m-HfO₂, interstitial W atom, total magnetic moment 0 μB for q = +2 and 1 μB for q = +1
functional: HISS + one-dimensional multiphonon theory with HSE06 coupling
remark: depends on where the coupling is taken; such values missed their lab check badly, and real capture can be far faster
σn(T = 300 K) for direct multiphonon capture of an electron at a defect of charge +2: 8.7e-15 cm²

HfZrO₄ (Pc, monoclinic), oxygen divacancy, on the O site with 2 Hf + 1 Zr neighbours at a mean 2.11 Å and the O site with 2 Hf + 2 Zr neighbours at a mean 2.19 Å, net spin 0 μB at charge -2 and 1 μB at charge -3
functional: DD-r²SCAN + one-dimensional multiphonon theory with HSE06 coupling
remark: one charge is never the lowest (negative U); the carrier changes its orbital on the way; from an extrapolated curve; such values missed their lab check badly, and real capture can be far faster
σn(T = 300 K) for direct multiphonon capture of an electron at a defect of charge -2: 7.1e-18 cm²

AlN, interstitial H atom next to substitutional Ti on the Al site, net spin moment: 1 μB for charge +1, 0 μB for charge 0, metastable defect configuration for charge 0
functional: HISS + one-dimensional multiphonon theory with HSE06 coupling
remark: one charge is never the lowest (negative U); a lower electronic state was found; such values missed their lab check badly, and real capture can be far faster
σn(T = 300 K) for direct multiphonon capture of an electron at a defect of charge +1: 3.5e-15 cm²

β-Ga₂O₃ (C2/m, monoclinic), O vacancy next to substitutional Ca on the Ga site, CN(O site) = 3 Ga at 1.91 Å on average, CN(Ga site) = 6 O at 2.00 Å on average, total moment 0 μ_B in the +1 charge state and 1 μ_B in the 0 charge state
functional: HISS + one-dimensional multiphonon theory with HSE06 coupling
remark: one charge is never the lowest (negative U); one vibration describes it poorly; from an extrapolated curve; other routes probably dominate; such values missed their lab check badly, and real capture can be far faster
σn(T = 300 K) for direct multiphonon capture of an electron at a defect of charge +1: 1e-15 cm²

tetragonal SrTiO₃ (I4/mcm, tetragonal), substitutional Os on the Ti site, total magnetic moment 2 μB for q = 0 and 1 μB for q = -1
functional: HSE06 + one-dimensional multiphonon theory
remark: the carrier changes its orbital on the way; depends on the cell's size; may include a distortion of the host itself; such values missed their lab check badly, and real capture can be far faster
σn(T = 300 K) for direct multiphonon capture of an electron at a defect of charge 0: 4.8e-15 cm²
σn(T = 150 K) for direct multiphonon capture of an electron at a defect of charge 0: 7.2e-15 cm²
σn(T = 450 K) for direct multiphonon capture of an electron at a defect of charge 0: 3.7e-15 cm²
electron capture coefficient Cn at 300 K by direct multiphonon capture, initial charge state 0: 5.5e-08 cm³/s
Eσ for electron capture near 300 K, initial charge state q = 0: -0.02 eV

GaN, substitutional B on the Ga site next to substitutional As on the N site, total magnetic moment 0 μB for q = +2 and 1 μB for q = +1
functional: DD-r²SCAN + one-dimensional multiphonon theory with HSE06 coupling
remark: one vibration describes it poorly; such values missed their lab check badly, and real capture can be far faster
σp (direct multiphonon, 300 K, q = +1): 8.3e-16 cm²

Si, substitutional S next to substitutional Pt, total magnetic moment 1 μB for q = +1 and 2 μB for q = 0
functional: HISS + one-dimensional multiphonon theory with HSE06 coupling
remark: the spin is unsure; from an extrapolated curve; other routes probably dominate; such values missed their lab check badly, and real capture can be far faster
σn(T = 300 K) for direct multiphonon capture of an electron at a defect of charge +1: 1e-18 cm²
σp (direct multiphonon, 300 K, q = 0): 2.3e-24 cm²

zinc-blende GaAs (F-43m), Pd on Ga's site, net spin 3 μB at charge 0 and 2 μB at charge -1
functional: HISS + one-dimensional multiphonon theory with HSE06 coupling
remark: the spin is unsure; from an extrapolated curve; other routes probably dominate; such values missed their lab check badly, and real capture can be far faster
σp (direct multiphonon, 300 K, q = -1): 3e-18 cm²